Simulation summary

When the band of the O-H stretch of weakly hydrogen-bonded OH bonded to Hf and Si (one mode per cell) at the reacting site after the step O-HfCl3* + H → O-HfCl2* + HCl (earlier: HfCl4 binds at O-H and loses Cl as HCl) on α-cristobalite SiO2(101) with 4.9 single silanols per nm² (1.6 nm² cell) is calculated with r2SCAN+rVV10 (remark: not checked against measurements; the product may have lower forms), the IR band intensity per simulation cell (electric field along the surface normal) is 0.7 km/mol.